Computed values

gaseous PCl2(OiPr), name: dichloro(isopropoxy)phosphine by CCSD(T)//ωB97X-D3(BJ) (remark: not checked against measurements) → ionization energy without geometry relaxation 10.06 eV, IE_ad 9.11 eV, EA_adiab 0.78 eV, vertical detachment energy of the anion 3.21 eV
monocation [Zn(OH)(H$_{2}$O)$_{5}$]⁺ in water solution, oct., spin mult. 1 by B3LYP-D4/C-PCM with no outer waters → Zn–OH bond length 1.947 angstrom, length of the shortest Zn–OH₂ bond 2.164 angstrom, longest Zn–O(H2O) bond 2.202 angstrom
CH$_{3}$-terminated amorphous SiO$_{2}$ (4.1 Si-CH$_{3}$ nm⁻²), Si atom (in a molecule with no bond to the surface; bonded to 3 O and C) of intact adsorbed SiPh(OMe)3, adsorption density 0.69 nm⁻² by r2SCAN ΔSCF on r2SCAN+rVV10 geometries (remark: not checked against measurements; one small patch, and a learned potential made the glass) → core-level Si 2p3/2 binding-energy shift (relative to Si bonded to 3 O and C in gaseous SiPh(OMe)3) -0.68 eV, initial-state part of the Si 2p3/2 shift (relative to Si bonded to 3 O and C in gaseous SiPh(OMe)3) -0.06 eV, final-state (screening) part of the Si 2p3/2 shift (relative to Si bonded to 3 O and C in gaseous SiPh(OMe)3) -0.62 eV
hydroxylated monoclinic HfO$_{2}$ (-111) facet with 2.3 terminal OH and 2.3 μ-OH groups per nm², Ru atom (bonded to 4 O, and to 2 O of the surface) of intact adsorbed RuO4, adsorption density 0.76 nm⁻² by r2SCAN+rVV10 → minimum Ru–O bond length 1.68 angstrom, maximum Ru–O bond length 1.81 angstrom, closest Ru–O contact distance to the surface 2.14 angstrom, longest Ru–O bond length to the surface 2.30 angstrom, z − z(top heavy atom of the adsorbate-free surface) 0.8 angstrom
gas-phase dissociative ionization e⁻ + P(vinyl) → P + C2H3⁺ + 2 e⁻ by r2SCAN-D4//ωB97X-D3(BJ) (remark: not checked against measurements) → thermodynamic threshold (T = 0 K) 12.23 eV
Co-substituted polar orthorhombic Hf$_{0.5}$Zr$_{0.5}$O$_{2}$ with Co on 3.12% of cation sites and 1.56% of the O sites vacant to compensate it, fully relaxed (zero stress), one Zr$_{16}$Hf$_{15}$CoO$_{63}$ SQS realization, single ferroelectric domain, Voigt axes 1 ∥ long lattice vector and 3 ∥ P counted from fluorite by r2SCAN+rVV10 (remark: not checked against measurements) → elastic stiffness C$_{11}$ 372 GPa, elastic stiffness C$_{22}$ 386 GPa, elastic stiffness C$_{33}$ 386 GPa, elastic stiffness C$_{23}$ 128 GPa, elastic stiffness C$_{13}$ 113 GPa, elastic stiffness C$_{12}$ 145 GPa
the reaction Al(CH3)3F* + MoF5* → Al(CH3)2F* + Mo(CH3)F5* on Mo(321) by harmonic transition-state theory on optB88-vdW//rev-vdW-DF2 (remark: the same calculation in rev-vdW-DF2 missed its lab check on barriers; the barrier may be far too high, as the path may not begin at the reactant's lowest pose; only an estimate, as no saddle converged) → 300 °C reverse rate constant per site at unit coverages, log10(k/s⁻¹) 6.7
ZrO$_{2}$:(Gd,Ta) in the polar Pca2₁ phase, on 12.5% and 12.5% of cation sites respectively, fully relaxed (zero stress), one Zr$_{24}$Gd$_{4}$Ta$_{4}$O$_{64}$ SQS realization, single ferroelectric domain, Voigt axes 1 ∥ long lattice vector and 3 ∥ P counted from fluorite by hybrid DFT (HSE06) (remark: not checked against measurements) → thin-film piezoelectric coefficient d33,f along c, substrate-clamped -6.88 pm/V
cyclo[CCCH(O)CHCH]_ad + O_ad → cyclo[CCCCH(O)CH]_ad + OH_ad on the (10-15) surface of Ru by harmonic transition-state theory on r2SCAN+rVV10//rev-vdW-DF2 (remark: the same calculation in rev-vdW-DF2 missed its lab check on barriers) → 200 °C forward rate constant per site at unit coverages, log10(k/s⁻¹) -5.3, 300 °C forward rate constant per site at unit coverages, log10(k/s⁻¹) -2.0, 400 °C forward rate constant per site at unit coverages, log10(k/s⁻¹) 0.3, 300 °C reverse rate constant per site at unit coverages, log10(k/s⁻¹) 1.1
one Ir adatom on free-standing monolayer 1H-MoS$_{2}$ with three vacant S columns around one ring by RPBE on r2SCAN+rVV10 geometries (remark: the same calculation in r2SCAN+rVV10 missed its lab check) → maximum binding energy over all sites, relative to the free atom (positive = bound) 5.89 eV, lowest-energy-site energy with respect to an adatom on the pristine monolayer -3.44 eV
H atom transfer from adsorbed CH$_{3}$O to the Al-terminated RuAl(100) surface, leaving HCHO* by rev-vdW-DF2 (remark: not checked against measurements) → energy of reaction with all species adsorbed separately 0.60 eV
reaction [Sr(H$_{2}$O)$_{9}$]²⁺ + C$_{2}$H$_{4}$NO$_{2}$⁻ ⇌ [Sr(C$_{2}$H$_{4}$NO$_{2}$)(H$_{2}$O)$_{7}$]⁺ + 2 H$_{2}$O in aqueous solution, ligand, in any protonation state: glycinate by ωB97M-V/C-PCM//B3LYP-D4 with no outer waters (remark: the same calculation in ωB97M-V/SMD missed its lab check) → common logarithm of the equilibrium binding constant at 25 °C 8.1